Crystal; Space group; System; Functional; Remark; Result
alpha-Al2O3; R-3c; interstitial Ru, charge +3, spin 1/2, about C1 symmetry, nucleus: Ru with 6 O at 1.93 to 2.07 Å and 1 Al at 2.26 Å, part of the defect and with the most spin; hybrid DFT (HSE06); not checked against measurements; "quadrupole coupling eQVzz/h of ¹⁰¹Ru -188 MHz; field-gradient asymmetry η 0.86"
tetragonal SrTiO3; I4/mcm; Ru on Ti's site, charge +2, spin 1, about C1 symmetry, nucleus: Ru with 6 O at 1.86 to 1.97 Å, part of the defect and with the most spin; PBEsol on HSE06 geometries; "not checked against measurements; some of the distortion may be the host's own"; quadrupole coupling eQVzz/h of ¹⁰¹Ru -69.8 MHz